Within B3LYP-D4/C-PCM with no outer waters, the aqueous [RuOF4(HF)] complex (distorted octahedral, triplet) is found to have a smallest bond length between Ru and F of 1.834 Å, a longest Ru–F bond distance of 1.884 Å, a bond length from Ru to HF of 2.384 Å and a Ru–O(oxo) bond distance of 1.652 Å.